Simulation summary

Crystal, Symmetry, Case, Functional, Remark, Result
ZrHf₃O₈, "Amm2, No. 38", -, PBE, -, longest O–neighbour distance in the first coordination sphere 2.082 Å
bayerite H₃AlO₃, "P2₁/c, No. 14", -1% (100) biaxial strain, PBE+D3(BJ), -, longest O–neighbour distance in the first coordination sphere 0.990 Å; strain component in the direction normal to (100) 0.078 %
AlIn₂Cu₃O₆, "C2/m, No. 12", under uniaxial strain of +1% in the [100] direction, PBEsol, -, longest O–neighbour distance in the first coordination sphere 2.181 Å; strain averaged over the two transverse directions -0.388 %
Zn₇MgO₈, "Pm, No. 6", +1.6% (010) biaxial strain, PBE, -, longest O–neighbour distance in the first coordination sphere 2.029 Å; strain component in the direction normal to (010) -1.584 %
β-TaNO, P21/c, -1.5% biaxial strain in the (001) plane, PBE, -, longest O–neighbour distance in the first coordination sphere 2.191 Å; strain component in the direction normal to (001) 1.165 %
VTiHf₂O₈, "C2/m, No. 12", -1.6% (001) biaxial strain, PBEsol, -, longest O–neighbour distance in the first coordination sphere 2.076 Å; strain component in the direction normal to (001) 2.061 %
V₃RuO₈, "Cmmm, No. 65", under uniaxial strain of -1% in the [001] direction, PBE, doubtful, longest O–neighbour distance in the first coordination sphere 2.004 Å; strain averaged over the two transverse directions 0.286 %
rhombohedral perovskite AlBiO₃, -, under uniaxial strain of -1.2% in the [0001] direction, PBEsol, doubtful, longest O–neighbour distance in the first coordination sphere 1.962 Å
In₂GeSiO₇, "Cm, No. 8", -1.5% (001) biaxial strain, r2SCAN, -, longest O–neighbour distance in the first coordination sphere 1.754 Å; strain component in the direction normal to (001) 1.544 %
Ba2LaCu3O7, Pmmm, -, r2SCAN, -, longest O–neighbour distance in the first coordination sphere 1.981 Å
TaNbO5, Pm, "+2% uniaxial strain along [001], other dimensions held", LDA, -, longest O–neighbour distance in the first coordination sphere 2.273 Å
Zr₂HfBa₃O₉, "Cmmm, No. 65", -0.5% (001) biaxial strain, PBE, -, longest O–neighbour distance in the first coordination sphere 2.118 Å; strain component in the direction normal to (001) 0.274 %
TiHfO₄, "Pnc2, No. 30", -2.4% (001) biaxial strain, PBE, -, longest O–neighbour distance in the first coordination sphere 2.254 Å; strain component in the direction normal to (001) 2.798 %
Zn2ZrTiO6, C2/m, +1% biaxial strain in the (001) plane, PBE, -, longest O–neighbour distance in the first coordination sphere 2.208 Å; strain component in the direction normal to (001) -0.832 %
NiAg₂GeO₄, "Pmm2, No. 25", -, PBEsol, -, longest O–neighbour distance in the first coordination sphere 1.999 Å
As₄SeO, "Pc, No. 7", external pressure of 3 GPa, rev-vdW-DF2, -, longest O–neighbour distance in the first coordination sphere 1.733 Å; relative volume variation -6.581 %
SnZnO₃, "C2/m, No. 12", under uniaxial strain of +1% in the [010] direction, PBEsol, -, longest O–neighbour distance in the first coordination sphere 2.209 Å; strain averaged over the two transverse directions -0.322 %
Ta3SbO10, Pmm2, +1.2% uniaxial strain along [001], PBEsol, -, longest O–neighbour distance in the first coordination sphere 2.244 Å; strain averaged over the two transverse directions -0.331 %
Hf2ZrO6, Immm, at 6 GPa, r2SCAN, -, longest O–neighbour distance in the first coordination sphere 2.186 Å; relative volume variation -2.095 %
MgZn3O4, Cc, -1% biaxial strain in the (001) plane, r2SCAN, -, longest O–neighbour distance in the first coordination sphere 1.988 Å; strain component in the direction normal to (001) 1.103 %
SrCaRu2O6, Imm2, -, PBEsol, -, longest O–neighbour distance in the first coordination sphere 1.996 Å
VGaO₄, "Cmmm, No. 65", external pressure of 5 GPa, PBEsol, -, longest O–neighbour distance in the first coordination sphere 2.027 Å; relative volume variation -2.388 %
Zr₃Hf₃O₂, "C2, No. 5", +1% (001) biaxial strain, PBEsol, -, longest O–neighbour distance in the first coordination sphere 2.270 Å; strain component in the direction normal to (001) -0.734 %
Zn₂CdMg₃O₆, "Cm, No. 8", -1% (001) biaxial strain, PBE, -, longest O–neighbour distance in the first coordination sphere 2.211 Å; strain component in the direction normal to (001) 1.069 %